stack of two identically oriented CdBr2 monolayers in the AbC BcA arrangement, stacking written from the bottom layer up, anion sites capitalized; r2SCAN+rVV10 (remark: not checked against measurements); energy difference ΔE from the AbC AbC configuration: -0.38 meV per unit cell